Simulation summary

Q: What does r²SCAN give for Ba2SrCaS4 [P2/m]?
A: The energy of formation is -2.41 eV per atom.

Q: What does vdW-DF-C09 give for orthorhombic BaLa$_{2}$O$_{4}$ [Cmcm] (+0.75% uniaxial deformation along [100])?
A: The mean electron mass is 0.74 electron masses.

Task: estimate the r²SCAN result for rhombohedral In$_{3}$Te$_{4}$ [R$\bar{3}$m] ([0001] axis strained by +3%, remaining dimensions unchanged).
Answer: density of states within about 0.2 eV of the Fermi level 0.190 states/eV per atom

Q: What does PBEsol+DMFT give for Y3CoZn2 [P4/mmm]?
A: The largest lasting moment of a d shell in the paramagnet is 0.603 μB, the largest instantaneous moment of a d shell is 1.547 μB and the mass enhancement of the quasiparticles is 1.668.

Q: What does optB88-vdW give for rhombohedral Pd$_{2}$S$_{3}$ [R$\bar{3}$m]?
A: The energy of formation is -0.35 eV per atom.

Q: What does GGA-PBEsol give for tetragonal AlInPt$_{6}$ [P4/mmm]?
A: The lowest optical phonon at the zone centre (negative if imaginary) is 73.56 cm⁻¹.

Task: estimate the r²SCAN result for tetragonal Ag$_{2}$S$_{4}$ScTl [I$\bar{4}$].
Answer: mean electron mass 0.37 electron masses

Task: estimate the r²SCAN result for tetragonal GeO$_{8}$SiTi$_{2}$ [I$\bar{4}$].
Answer: lattice constant a 4.637 Å, lattice constant c 10.25 Å, density 4.887 g/cm³ and mean distance to the nearest neighbour 1.761 Å

Q: What does HISS give for tetragonal AlPd$_{5}$ [P4/mmm]?
A: The calculated band gap is 0.00 eV.

Q: What does GGA-PBEsol give for orthorhombic As$_{2}$La$_{4}$PSb [Cmmm] (-1.5% biaxial strain parallel to (001))?
A: The calculated band gap is 0.00 eV.

Q: What does r²SCAN give for monoclinic Ca$_{2}$Ge$_{2}$P$_{2}$PdRh$_{3}$ [C2]?
A: The volume is 17.0 Å³ per atom.

Task: estimate the BEEF-vdW result for WV2S4Se2 [P3m1].
Answer: energy of formation -0.76 eV per atom

Task: estimate the MACE-MPA-0 (machine-learned potential) result for tetragonal Ru$_{4}$Ta [I4/m].
Answer: energy of formation -0.08 eV per atom

Q: What does GGA-PBEsol give for tetragonal CuNi$_{4}$Pt$_{3}$ [I4/mmm] (at 15 gigapascals)?
A: The change in volume is -5.616 %.

Q: What does rev-vdW-DF2 give for GaBN2 [P-6m2]?
A: The volume is 12.7 Å³ per atom.

Q: What does PET-OMat-S (machine-learned potential) give for Ru2AgCu5 [P3m1] (-3% uniaxial strain along [0001])?
A: The volume is 13.0 Å³ per atom.